{"compound": "monoclinic HfO2", "space_group": "P21/c", "system": "Sn on Hf's site next to a vacancy of O, charge +1, spin 1/2, on the O site with 3 Hf at a mean 2.08 Å, about C1 symmetry", "method": "r²SCAN on HSE06 geometries", "remark": "this charge is never the stable one", "spin population summed over all Hf atoms [electrons]": 0.10, "spin population summed over all O atoms [electrons]": 0.50, "spin population summed over all Sn atoms [electrons]": 0.40}